Computed values

Crystal; System; Functional; Normal kinetic energy of Si(CH₃)₃ at 122.8 fs [eV]; Normal kinetic energy of Si(CH₃)₃ at 148.3 fs [eV]
α-cristobalite SiO₂(101) slab terminated by 2.4 OSiMe3 per nm² and 2.4 OH per nm²; recoil ejection of Si(CH3)3 from the surface, single 9.128 eV recoil event, entire Si(CH₃)₃ fragment knocked perpendicularly away from the surface, initially held by 1 Si–O bond with its Si atom 2.25 Å lower than the highest atom, lateral cell area 1.63 nm², 0 K; r2SCAN molecular dynamics; 1.48; 1.43